At the LDA level, cubic Sb1 Sr1 (Fm-3m) shows a density of 4.98 g/cm³ and a states at Fermi level of 1.39 per eV per atom.
At the r²SCAN+rVV10 level, CdGa4Bi4S (R3m) shows a density of 6.92 g/cm³, an energy above competing phases of 22 meV/atom, a cohesive energy of 2.81 eV/atom and a states at Fermi level of 0.02 per eV per atom.